Task: estimate the HSE06 + SOC result for holes in Rh3InSnSe2 [R-3m].
Answer: Seebeck coefficient S at room temperature and doping concentration 1e+18 cm⁻³ -19 μV K⁻¹, Seebeck coefficient S at room temperature and doping concentration 1e+19 cm⁻³ -19 μV K⁻¹, Seebeck coefficient S at room temperature and doping concentration 1e+20 cm⁻³ -17 μV K⁻¹ and Seebeck coefficient S at room temperature and doping concentration 1e+21 cm⁻³ 19 μV K⁻¹

Task: estimate the r²SCAN+rVV10 result for Sr3In2As4 [C2/c].
Answer: rms displacement of Sr along the a axis at 298 K 0.106 Å, RMS atomic displacement (Sr, b axis, 298 K) 0.104 Å, rms displacement of Sr along c at 298 K 0.144 Å, rms displacement of In along the a axis at 298 K 0.102 Å, RMS atomic displacement (In, b axis, 298 K) 0.095 Å and rms displacement of In along c at 298 K 0.106 Å

Q: What does DFT (r2SCAN) give for AgAlSiO4 [I-4] (at a temperature of 600 K)?
A: The 100 × F_cubic/F_harmonic at classical thermal displacements is 20, the % of heat-carrying phonon scattering from 4ph processes is 21 and the tunnelling contribution as a percentage of thermal conductivity is 23.

Task: estimate the HSE06 + SOC result for holes in CaAl2Ge2 [P-3m1].
Answer: Seebeck coefficient S at T = 900 K and doping concentration 1e+18 cm⁻³ -75 μV K⁻¹, Seebeck coefficient S at T = 900 K and doping concentration 1e+19 cm⁻³ -70 μV K⁻¹, Seebeck coefficient S at T = 900 K and doping concentration 1e+20 cm⁻³ -14 μV K⁻¹ and Seebeck coefficient S at T = 900 K and doping concentration 1e+21 cm⁻³ 70 μV K⁻¹

Task: estimate the r²SCAN and r²SCAN+rVV10 result for I-Cu2WS4 [I-42m] (remark: signs depend on the cell's orientation).
Answer: electronic EO coefficient r41^el -3.08 pm/V and electronic EO coefficient r63^el -2.13 pm/V

Task: estimate the DFT (r2SCAN) result for lapieite (CuNiSbS3).
Answer: elastic stiffness constant C11 65.6 GPa, elastic stiffness constant C12 38.8 GPa, elastic stiffness constant C13 40.7 GPa, elastic stiffness constant C22 108 GPa, elastic stiffness constant C23 40.1 GPa and elastic stiffness constant C33 97.2 GPa

Q: What does r²SCAN+rVV10 give for In2SiTe [I-42d] (at a temperature of 600 K)?
A: The phonon frequency below which 50% of the heat is carried is 31 cm^-1 and the phonon frequency below which 90% of the heat is carried is 76 cm^-1.

Task: estimate the DFT (r2SCAN) result for 3R beta-CuSCN [R3m].
Answer: static dielectric constant 5